DFT results

formula	symmetry	case	method	result
HgPb3Se2Te2	Cmmm, no. 65	under biaxial strain of -2.4% in the (010) plane	r²SCAN	a-axis length 8.525 angstrom; b-axis lattice constant 13.16 angstrom; cell parameter along the c axis 4.248 angstrom; density 8.605 g/cm3; mean nearest-neighbor separation 2.978 angstrom; min. Te–1NN distance 2.896 angstrom
KTlBa2Br6	R3, no. 146	-	HSE	a-axis length 8.339 angstrom; cell parameter along the c axis 21.72 angstrom; density 3.799 g/cm3; mean nearest-neighbor separation 3.232 angstrom